DFT results

PBEsol+DMFT run on intermetallic Pt2Ni3(1 1 0) surface in I4/mmm, tetragonal, 7.6 Å thin film finished: largest long-lived d-shell local moment in the paramagnetic state = 0.681 μ_B, highest instantaneous on-site magnetic moment of the d electrons = 1.058 μ_B, m*/m_band = 2.362
PBEsol+DMFT run on intermetallic Mo2CoNi in I4/mmm, tetragonal, neutral Co vacancy, supercell of 32 atoms finished: largest long-lived d-shell local moment in the paramagnetic state = 0.467 μ_B, highest instantaneous on-site magnetic moment of the d electrons = 1.771 μ_B
PBEsol+DMFT run on cobalt silicide Co7Si in Fm-3m, cubic, substitutional Al on the Si site, 1/4 substitution finished: largest long-lived d-shell local moment in the paramagnetic state = 0.597 μ_B, highest instantaneous on-site magnetic moment of the d electrons = 1.574 μ_B
PBEsol+DMFT run on ordered TaVSi2As1.5P0.5 in I4mm, tetragonal finished: largest long-lived d-shell local moment in the paramagnetic state = 0.096 μ_B, highest instantaneous on-site magnetic moment of the d electrons = 1.794 μ_B, m*/m_band = 1.104
PBEsol+DMFT run on ordered Zr0.5Ti0.5Ge2O6 in C2, monoclinic finished: largest long-lived d-shell local moment in the paramagnetic state = 0.042 μ_B, highest instantaneous on-site magnetic moment of the d electrons = 1.167 μ_B
PBEsol+DMFT run on manganese aluminum boride Mn3Al2B2 in Cmmm, orthorhombic finished: largest long-lived d-shell local moment in the paramagnetic state = 1.691 μ_B, highest instantaneous on-site magnetic moment of the d electrons = 2.385 μ_B
PBEsol+DMFT run on intermetallic Ru3NiCu3 in Fmm2, orthorhombic finished: largest long-lived d-shell local moment in the paramagnetic state = 0.300 μ_B, highest instantaneous on-site magnetic moment of the d electrons = 1.583 μ_B, m*/m_band = 1.308
PBEsol+DMFT run on tungsten iron silicide W2Fe3Si in P6_3/mmc, hexagonal, substitutional Hf on the W site, doped with 25% hafnium finished: largest long-lived d-shell local moment in the paramagnetic state = 0.848 μ_B, highest instantaneous on-site magnetic moment of the d electrons = 1.907 μ_B
PBEsol+DMFT run on intermetallic Pt7Ni2 in P-31m, trigonal finished: largest long-lived d-shell local moment in the paramagnetic state = 0.555 μ_B, highest instantaneous on-site magnetic moment of the d electrons = 1.066 μ_B, m*/m_band = 1.537
PBEsol+DMFT run on intermetallic MnFeZnAl in Pmmm, orthorhombic finished: largest long-lived d-shell local moment in the paramagnetic state = 2.932 μ_B, highest instantaneous on-site magnetic moment of the d electrons = 3.212 μ_B
PBEsol+DMFT run on MnNi2Zn in Fm-3m finished: largest long-lived d-shell local moment in the paramagnetic state = 3.444 μ_B, highest instantaneous on-site magnetic moment of the d electrons = 3.603 μ_B
PBEsol+DMFT run on intermetallic Co3Pt3Ni2 in Immm, orthorhombic finished: largest long-lived d-shell local moment in the paramagnetic state = 1.303 μ_B, highest instantaneous on-site magnetic moment of the d electrons = 1.794 μ_B, m*/m_band = 2.730
PBEsol+DMFT run on schreibersite (Fe2NiP) finished: largest long-lived d-shell local moment in the paramagnetic state = 1.908 μ_B, highest instantaneous on-site magnetic moment of the d electrons = 2.393 μ_B
PBEsol+DMFT run on CoPt4Pd in P4/mmm finished: largest long-lived d-shell local moment in the paramagnetic state = 1.487 μ_B, highest instantaneous on-site magnetic moment of the d electrons = 1.877 μ_B, m*/m_band = 2.141
PBEsol+DMFT run on MnSb4Se7 in C2/m, monoclinic (remark: not the ground state) finished: largest long-lived d-shell local moment in the paramagnetic state = 4.795 μ_B, highest instantaneous on-site magnetic moment of the d electrons = 4.816 μ_B
PBEsol+DMFT run on BaCuPS4 in I-4, Ni substituting for Cu, 1 in 4 finished: largest long-lived d-shell local moment in the paramagnetic state = 0.953 μ_B, highest instantaneous on-site magnetic moment of the d electrons = 1.066 μ_B
PBEsol+DMFT run on calcium manganese nickel phosphide CaMnNiP2 in I-4m2, tetragonal, (1 0 0) slab, 5.7 Å thin film finished: largest long-lived d-shell local moment in the paramagnetic state = 2.616 μ_B, highest instantaneous on-site magnetic moment of the d electrons = 2.966 μ_B
PBEsol+DMFT run on Hf4CuZn in P4/mmm, Ni substituting for Cu, 1 in 4 finished: largest long-lived d-shell local moment in the paramagnetic state = 0.067 μ_B, highest instantaneous on-site magnetic moment of the d electrons = 1.029 μ_B
PBEsol+DMFT run on manganese nitride Mn2N in P-31m, trigonal, substitutional O on the N site (site 1 of 2), 1/9 substitution finished: largest long-lived d-shell local moment in the paramagnetic state = 3.502 μ_B, highest instantaneous on-site magnetic moment of the d electrons = 3.738 μ_B
PBEsol+DMFT run on alpha′-CoFe finished: largest long-lived d-shell local moment in the paramagnetic state = 2.320 μ_B, highest instantaneous on-site magnetic moment of the d electrons = 2.621 μ_B
PBEsol+DMFT run on cobalt nickel germanide CoNiGe in Pmc2_1, orthorhombic, neutral Ni vacancy (next to 4 Co, 5 Ge and 4 Ni), supercell of 24 atoms finished: largest long-lived d-shell local moment in the paramagnetic state = 0.350 μ_B, highest instantaneous on-site magnetic moment of the d electrons = 1.459 μ_B
PBEsol+DMFT run on ferroelectric orthorhombic ZrO2, substitutional Ti on the Zr site, 1/16 substitution finished: largest long-lived d-shell local moment in the paramagnetic state = 0.019 μ_B, highest instantaneous on-site magnetic moment of the d electrons = 1.155 μ_B
PBEsol+DMFT run on magnesium lead manganese oxide Mg2PbMnO6 in R3, rhombohedral finished: largest long-lived d-shell local moment in the paramagnetic state = 2.976 μ_B, highest instantaneous on-site magnetic moment of the d electrons = 3.181 μ_B
PBEsol+DMFT run on Fe3Co2Pt4 in C2/m, (100) surface, 7.9 Å film finished: largest long-lived d-shell local moment in the paramagnetic state = 2.846 μ_B, highest instantaneous on-site magnetic moment of the d electrons = 2.980 μ_B
PBEsol+DMFT run on magnesium titanium hydride Mg7TiH16 in Fm-3m, cubic, neutral Mg interstitial, supercell of 24 atoms finished: largest long-lived d-shell local moment in the paramagnetic state = 0.259 μ_B, highest instantaneous on-site magnetic moment of the d electrons = 1.633 μ_B
PBEsol+DMFT run on intermetallic MnCo5Ga4 in P4/mmm, tetragonal finished: largest long-lived d-shell local moment in the paramagnetic state = 3.280 μ_B, highest instantaneous on-site magnetic moment of the d electrons = 3.495 μ_B
PBEsol+DMFT run on intermetallic AuNiBi2 in P-3m1, trigonal, neutral Au antisite on the Ni site, supercell of 36 atoms finished: largest long-lived d-shell local moment in the paramagnetic state = 0.058 μ_B, highest instantaneous on-site magnetic moment of the d electrons = 0.954 μ_B
PBEsol+DMFT run on TiRuFeAl in F-43m, (110) surface, 4.2 Å film finished: largest long-lived d-shell local moment in the paramagnetic state = 1.293 μ_B, highest instantaneous on-site magnetic moment of the d electrons = 2.062 μ_B, m*/m_band = 2.450
PBEsol+DMFT run on iron gallium germanide FeGaGe in Fddd, orthorhombic, (0 1 0) slab, 8.5 Å thin film finished: largest long-lived d-shell local moment in the paramagnetic state = 1.452 μ_B, highest instantaneous on-site magnetic moment of the d electrons = 2.116 μ_B, m*/m_band = 2.928
PBEsol+DMFT run on Ta5Mn4Fe in P4/mmm finished: largest long-lived d-shell local moment in the paramagnetic state = 0.600 μ_B, highest instantaneous on-site magnetic moment of the d electrons = 1.773 μ_B, m*/m_band = 1.500
PBEsol+DMFT run on intermetallic Ti2Co3Sn2 in R3m, rhombohedral finished: largest long-lived d-shell local moment in the paramagnetic state = 0.670 μ_B, highest instantaneous on-site magnetic moment of the d electrons = 1.626 μ_B
PBEsol+DMFT run on intermetallic FeNi6Zn in P4/mmm, tetragonal finished: largest long-lived d-shell local moment in the paramagnetic state = 2.389 μ_B, highest instantaneous on-site magnetic moment of the d electrons = 2.664 μ_B